compound & case & functional & remark & result \\
\hline
Cl-covered monoclinic HfO$_{2}$($\bar{1}$11) with 2.3 terminal (on-top) and 6.9 bridging Cl per nm² & recoil ejection of HfCl from the surface, kick along the outward normal to the group HfCl as a whole with ligands that it shared with its neighbours, which has 4 Hf-O, 2 Hf-Cl and 2 Cl-Hf bonds to the surface and whose Hf lies 2.16 Å below the highest atom, 1.31 nm² cell at 0 K, one trajectory after a recoil of 22.87 eV, the departing fragment being the kicked atoms with any ligands that hung on them, less any that have broken away & r2SCAN molecular dynamics & may be off, as the trajectory didn't conserve energy well & restoring force acting on the outgoing fragment, t = 13.06 fs 5.78 eV/Å; restoring force acting on the outgoing fragment, t = 23.65 fs 5.39 eV/Å; restoring force acting on the outgoing fragment, t = 37.15 fs 4.72 eV/Å; restoring force acting on the outgoing fragment, t = 51.36 fs 6.01 eV/Å; restoring force acting on the outgoing fragment, t = 65.86 fs 7.58 eV/Å; restoring force acting on the outgoing fragment, t = 85.14 fs 8.97 eV/Å \\
hydroxylated β-Ga2O3(010), with 5.8 terminal OH and 5.8 bridging OH per nm² & surface O atom (bonded to H and Ga, and to Mg of the adsorbate; 0.2 Å below the adsorbate-free surface's top heavy atom; one of 2 alike) beside the adsorbed product of the step O-H* + MgCp2 → O-Mg(C5H5)* + CpH, coverage 0.73 per nm² & HSE06 ΔSCF on r2SCAN+rVV10 geometries & its lab check passed, but had no case like this; the product may have lower forms & O 1s binding energy (referenced to the vacuum level of the adsorbate-free surface, calibrated to one measured line) 537.04 eV; O 1s core-level shift with respect to the substrate line 1.29 eV \\